Calculated properties

PBEsol gives a neutral Cu-on-Y antisite defect in YCu (space group Pm3̄m) (32-atom simulation cell, Y-rich chemical potentials) a defect formation energy of 1.99 eV.